## amorphous Ga-Zn oxide (Ga:Zn = 1:1), O atom (neighbours Zn at 1.89 Å (which has 3 O), Ga at 1.92 Å (4 O), Zn at 2.07 Å (4 O); 2.4 Å from the defect) at an O vacancy (charge +1; the missing O was bonded to 1 Ga and 2 Zn; nearest metals Zn at 1.7 Å, Ga at 1.9 Å, Zn at 2.1 Å, Ga at 3.1 Å and Ga at 3.4 Å)
HSE06 on r2SCAN geometries results
remark: a learned potential made the glass; this form is never the stable one in HSE06
net s spin on the atom (in its PAW sphere): 0.005 electrons
net p spin on the atom (in its PAW sphere): 0.035 electrons

## OH-terminated amorphous SiO2 (4.1 OH nm⁻²), reaction O-H* + MoCl5 → O-MoCl4* + HCl at a full inhibitor layer of CF3COOH (bound by CF3COOH + OH* → C2O2F3* + H2O; 3.4 per nm²), less one molecule per cell,, at a gas pressure of 10 Pa, in a 1.45 nm² simulation cell
transition-state theory on HSE06-D3(BJ)//r2SCAN+rVV10 results
remark: not checked against measurements; one patch of a glass that a learned potential made; the slab has a lower form; with estimated vibrations
Arrhenius activation energy of the reaction from the adsorbed state (400 °C): 1.04 eV
log10 of the rate constant of the reaction from the adsorbed state in s⁻¹ (400 °C): 4.0
log10 of the reverse rate constant in s⁻¹ (400 °C): 8.6
log10 of the reaction probability per collision (400 °C): -7.8

## MoH2Cp2 adsorbed on Mo(110) precovered with 4.6 H per nm², 1.75 nm² cell
rev-vdW-DF2 results
shortest bond from adsorbate Mo to surface Mo: 2.69 Å
shortest bond from adsorbate C to surface Mo: 2.18 Å
shortest bond from adsorbate H to surface Mo: 1.91 Å
longest C-C bond length within the adsorbate: 1.50 Å
longest Mo-C bond length within the adsorbate: 2.41 Å
longest Mo-H bond length within the adsorbate: 2.08 Å

## wurtzite AlN containing 4.17 at.% boron relative to total cations, (0001) epitaxial film, biaxial strain of -3%, alloy modelled by one Al46B2N48 SQS, spatially uniform P reversal passing through hexagonal BN-like layers
r2SCAN+rVV10 results
spontaneous polarization (half the charge switched along c): 151.8 μC/cm²
mean travel of the anions relative to the cations: 1.268 Å
effective charge of an anion over its travel: -2.90 e